DFT results

r²SCAN, of the electrons alone, at long wavelengths predicts that trigonal Li$_{2}$ZrF$_{6}$ has a real part of the refractive index of 1.506 and an optical birefringence of 0.009. r²SCAN, of the electrons alone, at long wavelengths predicts that Li$_{5}$ScCl$_{8}$ (space group Cmmm) has a real part of the refractive index of 1.705 and an optical birefringence of 0.034. r²SCAN, of the electrons alone, at long wavelengths gives Tl$_{2}$SnF$_{6}$ (space group P-3m1) a real part of the refractive index of 1.699 and an optical birefringence of 0.036. r²SCAN, of the electrons alone, at long wavelengths gives CuNbO$_{3}$ (space group R3c) a real part of the refractive index of 3.159 and an optical birefringence of 0.278.